Computed values

With DD-PBE0 on HSE06 geometries, we obtain for a Ti_Si-V_N pair in β-silicon nitride (charge 0, spin 1/2, on the N site with 3 Si at a mean 1.73 Å, about Cs symmetry, nucleus: Si with 4 N at 1.71 to 1.74 Å, 3.17 Å from the atom with the most spin, mean of 2 alike) a Voronoi spin population of the atom of 0.001 electrons.

With r²SCAN on HSE06 geometries, we obtain for a Ni_i center in 4H-silicon carbide (4H polytype, charge +1, spin 1/2, about Cs symmetry, nucleus: Si with 4 C at 1.85 to 1.89 Å, 3.74 Å from the atom with the most spin) a Voronoi spin population of the atom of 0.003 electrons.

With DD-PBE0 on HSE06 geometries, we obtain for a N_O-N_O pair in baddeleyite-type hafnium oxide (charge -1, spin 1/2, on the O site with 4 Hf at a mean 2.20 Å and the O site with 4 Hf at a mean 2.20 Å, about Ci symmetry, nucleus: Hf with 6 O at 2.06 to 2.27 Å and 1 N at 2.23 Å, 2.23 Å from the atom with the most spin, mean of 2 alike) (remark: this charge is never the stable one) a Voronoi spin population of the atom of 0.011 electrons.

Calculations on a Fe_i center in sapphire (alumina) (charge 0, spin 1, about S6 symmetry, nucleus: O with 4 Al at 1.85 to 2.05 Å and 1 Fe at 2.13 Å, 2.13 Å from the atom with the most spin, mean of 6 alike) with r²SCAN on HSE06 geometries yield a Voronoi spin population of the atom of 0.023 electrons.

Calculations on N on O's site next to a vacancy of O in HfZrO4 in Pc (polar orthorhombic phase, Hf and Zr in alternate (001) planes, charge 0, spin 1/2, on the O site with 1 Hf and 2 Zr at a mean 2.11 Å and the O site with 2 Hf and 2 Zr at a mean 2.19 Å, about C1 symmetry, nucleus: Hf with 6 O at 2.06 to 2.27 Å and 1 N at 2.15 Å, 6.1 Å from the atom with the most spin) with DFT-HSE06 yield a Voronoi spin population of the atom of 0.009 electrons, a s contribution to the site's PAW-sphere spin magnetisation of 0.001 electrons, a PAW-sphere p spin population of the atom of 0.001 electrons and a d-orbital spin population in the atom's PAW sphere of 0.008 electrons.

Calculations on a C_Si-V_Si pair in diamond cubic silicon (charge +1, spin 1/2, about C3v symmetry, nucleus: Si with 4 Si at 2.35 to 2.36 Å, 5.55 Å from the atom with the most spin, mean of 3 alike) with PBEsol on HSE06 geometries (remark: sensitive to the k-mesh) yield a Voronoi spin population of the atom of 0.012 electrons.

With DD-PBE0 on HSE06 geometries, we obtain for an O_P center in cubic indium phosphide in F-43m (charge 0, spin 1/2, about Td symmetry, nucleus: P with 4 In at 2.56 to 2.57 Å, 8.32 Å from the atom with the most spin, mean of 12 alike) a Voronoi spin population of the atom of 0.007 electrons.

Calculations on N on O's site next to P on Si's site in α-quartz SiO2 in P3221 (charge -1, spin 1/2, about C1 symmetry, nucleus: Si with 4 O at 1.60 to 1.62 Å, 2.99 Å from the atom with the most spin) with DFT-HSE06 (remark: this charge is never the stable one) yield a Voronoi spin population of the atom of 0.001 electrons, a s contribution to the site's PAW-sphere spin magnetisation of -0.001 electrons, a PAW-sphere p spin population of the atom of -0.001 electrons and a d-orbital spin population in the atom's PAW sphere of 0.001 electrons.